Computed values

When a (011̄8) slab of B₄Ga₃O₁₂Tl (R3̄) (on: cation) is calculated with r²SCAN, the H₂O adsorption energy (ΔE_ads) at a cationic metal or metalloid center is -1.18 eV, the NH₃ adsorption energy (ΔE_ads) at a cationic metal or metalloid center is -1.48 eV and the adsorption energy difference (H₂O minus NH₃) at a metal or metalloid cation site is 0.30 eV. When a (011̄2) slab of α-quartz-type gallium orthoarsenate (on: cation) is calculated with r²SCAN, the H₂O adsorption energy (ΔE_ads) at a cationic metal or metalloid center is -1.23 eV, the NH₃ adsorption energy (ΔE_ads) at a cationic metal or metalloid center is -1.63 eV and the adsorption energy difference (H₂O minus NH₃) at a metal or metalloid cation site is 0.40 eV. When the (01-12) surface of MoTeO6 (R-3) (on: cation) is calculated with r2SCAN+U, the H₂O adsorption energy (ΔE_ads) at a cationic metal or metalloid center is -1.03 eV, the NH₃ adsorption energy (ΔE_ads) at a cationic metal or metalloid center is -1.52 eV and the adsorption energy difference (H₂O minus NH₃) at a metal or metalloid cation site is 0.50 eV. When a (103) slab of titanium sesquioxide (Immm) (on: cation) is calculated with r2SCAN+U (remark: with the H2O split), the H₂O adsorption energy (ΔE_ads) at a cationic metal or metalloid center is -0.96 eV and the adsorption energy difference (H₂O minus NH₃) at a metal or metalloid cation site is 0.09 eV.